| crystal | space group | system | method | remark | specific surface energy [J/m2] |
|---|---|---|---|---|---|
| NaInSeTe | C2/m | (100) surface, 8.0 Å film | PBEsol | - | 0.15 |
| tetragonal Li<sub>2</sub>GaPTe(110) | P4/mmm | t<sub>film</sub> = 5.1 Å | PBE | - | 0.28 |
| KO3Br | R3m | (11-20) surface, 18.1 Å film | PBE | - | 0.11 |
| trigonal In<sub>2</sub>PSb(11-20) | P3m1 | t<sub>film</sub> = 6.6 Å | PBEsol | - | 0.44 |
| high-pressure rhombohedral KO<sub>3</sub>Cl(11-20) | - | t<sub>film</sub> = 14.3 Å | r²SCAN | - | 0.18 |
| hexagonal NaBeAs(11-20) | P6<sub>3</sub>/mmc | t<sub>film</sub> = 3.8 Å | SCAN | doubtful: it includes the strain energy of another functional's geometry | 0.82 |
| orthorhombic ScGaN<sub>2</sub>(010) | Pmmn | t<sub>film</sub> = 4.5 Å | LDA | doubtful: it includes the strain energy of another functional's geometry | 1.20 |
| monoclinic Ru<sub>2</sub>GeSi(001) | P2<sub>1</sub> | t<sub>film</sub> = 9.5 Å | PET-OMAD-S (machine-learned potential) | - | 2.42 |